Calculated properties

Formula, Theory, Result
"Cu Σ11(113) GB + C_i (site 1, 2× supercell)", "r2SCAN (VASP, on a learned potential's structure, coarse mesh)", ΔE_seg per defect -0.949 eV
Ru (10-15) grain boundary with S at interstitial site 2, DFT (r2SCAN), ΔE_seg per defect -2.06 eV; grain boundary energy 0.903 J m-2; excess volume Vex 0.494 Å; grain boundary specific resistivity 0.8472 fΩ m²
a Σ5(210) grain boundary in Mo with O in hole 1, PET-MAD (a learned potential), ΔE_seg per defect -2.89 eV; grain boundary energy -0.139 J m-2; excess volume Vex 0.528 Å
Mo Σ3(112) GB with S (site 1) and O (site 2) interstitials in a 3× supercell, PET-MAD (a learned potential), ΔE_seg per defect -0.65 eV; excess volume Vex 0.555 Å
Σ13(134) CSL boundary in Cu with solute S placed interstitially at site no. 1, "LDA (VASP, on a learned potential's structure)", ΔE_seg per defect -0.689 eV; grain boundary energy 0.698 J m-2
Σ5(310) grain boundary in molybdenum with carbon segregated to interstitial site 1, "r2SCAN (our DFT code, on a learned potential's structure, coarse mesh)", ΔE_seg per defect -2.46 eV; grain boundary energy -0.653 J m-2
Σ11(113) iridium grain boundary with hydrogen occupying interstice 2 and silicon replacing the host atom at the spacious site, "r2SCAN (VASP, on a learned potential's structure, mesh ang: 32)", ΔE_seg per defect -0.599 eV; grain boundary energy -0.976 J m-2
Σ5(310) GB in Mo with S substituted at the compressed site, PET-MAD (a learned potential), ΔE_seg per defect -2.56 eV; excess volume Vex 0.746 Å
"a Σ19(331) grain boundary in Cu with its tight atom taken out, in a 2-fold cell", PET-MAD (a learned potential), ΔE_seg per defect -0.809 eV; excess volume Vex 0.328 Å
a Σ7 twist (111) grain boundary in Ir with Cl for its roomy atom, DFT (r2SCAN), ΔE_seg per defect -1.59 eV; excess volume Vex 0.527 Å
Ru (10-11) GB with a vacancy at the compressed site (8× supercell), PET-MAD (a learned potential), ΔE_seg per defect -0.443 eV; grain boundary energy 0.674 J m-2; excess volume Vex 0.147 Å
Ru (11-24) grain boundary with C at interstitial site 2, PET-MAD (a learned potential), ΔE_seg per defect -0.928 eV; excess volume Vex 0.500 Å
"Σ5 twist (100) grain boundary in Co, second form, with B in hole 1 and S for its roomy atom", PET-OMATPES (a learned potential), ΔE_seg per defect -1.83 eV; grain boundary energy -0.279 J m-2; excess volume Vex 0.776 Å
(10-13) grain boundary in Ru with C in hole 1 and C in hole 2 and O in hole 3, PET-MAD (a learned potential), ΔE_seg per defect -0.383 eV; grain boundary energy -0.203 J m-2; excess volume Vex 0.785 Å
2-fold supercell of the molybdenum Σ3(112) grain boundary containing an open-site vacancy, DFT (r2SCAN), ΔE_seg per defect -0.483 eV; excess volume Vex 0.498 Å
(10-11) GB in Ru with O substituting for Ru at the site of large Voronoi volume, PET-MAD (a learned potential), ΔE_seg per defect -0.395 eV; grain boundary energy -0.0812 J m-2; excess volume Vex 0.991 Å